Calculated properties

Q: What does the study of doping limits (r2SCAN+rVV10, against HSE06's band edges) give for Bi6MoO12 (bismuth molybdenum oxide) (R-3)?
A: The n-type doping limit below the conduction-band bottom is 0.41 eV.

Task: estimate the a hydrogen-like model (on r2SCAN's band mass) result for an interstitial Al atom in clinoenstatite (MgSiO3) (P21/c) (remark: a hydrogen-like estimate).
Answer: defect's donor level, below the conduction-band bottom 0.13 eV

Q: What does HSE06 give for ZnSnP2O7 (P-1)?
A: The calculated least direct gap is 5.08 eV, the calculated band gap with spin-orbit coupling is 4.95 eV, the density is 3.66 g/cm³ and the energy above competing phases is 35 meV/atom.

Task: estimate the HSE06 result for Ag7AuAl8O16 (silver gold aluminum oxide) (P-6m2) (carriers: electrons).
Answer: least vertical distance from the electrons' band to the next, near its edge, in HSE06, up to 5 eV 0.77 eV

Q: What does r²SCAN give for an interstitial C atom in MgZr2N3 (magnesium zirconium nitride) (Pnma)?
A: The binding energy of one added C atom is -3.78 eV, the volume that one added C atom takes up is 11.4 Å³ and the change of the cell's net moment with one C atom added is 0.00 μB.

Task: estimate the HSE06 result for Pb3Fe2Te2O12 (Cc).
Answer: volume 13.6 Å³/atom

Q: What does the study of adsorption in BEEF-vdW (on RPBE's structures) give for the (241) surface of TaPd12In3 (Cmmm) (slab: large)?
A: The spread of the adsorption energy of H over BEEF-vdW's ensemble is 0.09 eV, the spread of the adsorption energy of O over BEEF-vdW's ensemble is 0.21 eV and the spread of the adsorption energy of H less that of O over BEEF-vdW's ensemble is 0.25 eV.

Q: What does r2SCAN+rVV10 give for the (111) surface plane of Sr4Sn2Se9 (strontium tin selenide) (Pbam) (remark: perhaps lowered by a distortion)?
A: The surface energy is 0.63 J/m2.

Task: estimate the TASK result for Mg2Ge3O8 (C2/m).
Answer: calculated excess of the least direct gap over the band gap in TASK 0.31 eV

Task: estimate the r2SCAN disordered spins result for D019 Co3Pt (P63/mmc) (transition: Curie).
Answer: mean-field Curie temperature from disordered spins 2417 K

Task: estimate the r²SCAN result for CaNi4O6 (calcium nickel oxide) (Cmcm).
Answer: largest atomic moment 1.57 μB, magnetisation 0.00 T, size of the spin polarisation at Fermi level 0.00 % and lead of parallel spins over the best other order -28 meV per magnetic atom

Task: estimate the the study of a defect (r2SCAN, against HSE06's band edges) result for an interstitial H atom in Ga4SiO8 (C2/m).
Answer: defect's formation energy in mid-gap, under the growth that favours it 0.57 eV

Q: What does r2SCAN+rVV10 give for Ga2SiTe (I-42d) (face: (0 0 1))?
A: The surface energy of the lowest termination of (001) is 0.68 J/m².

Q: What does r2SCAN+rVV10 give for the (110) surface plane of Ga2BiP (gallium bismuth phosphide) (I-42d)?
A: The surface energy is 0.70 J/m2.

Q: What does LDA give for Nb3S2 (niobium sulfide) (I4/mmm)?
A: The volume is 15.9 Å³/atom.

Q: What does r²SCAN give for Sc3HgN (scandium mercury nitride) (Pm-3m)?
A: The shear modulus is 95 GPa and the Young's modulus is 225 GPa.